Formula	Case	Theory	Remark	Principal ¹³⁹La hyperfine value (smallest in size) [MHz]	Principal ¹³⁹La hyperfine value (middle in size) [MHz]	Principal ¹³⁹La hyperfine value (largest in size) [MHz]
A-type lanthanum(III) oxide	N_O–N_O, charge +2, spin 1, on the O site with 6 La at a mean 2.73 Å and the O site with 4 La at a mean 2.39 Å, about Cs symmetry, nucleus: La with 6 O at 2.31 to 2.75 Å and 1 N at 2.70 Å, 2.7 Å from the atom with the most spin	HSE	the isotropic part lacks core polarization	24.3	24.5	45.7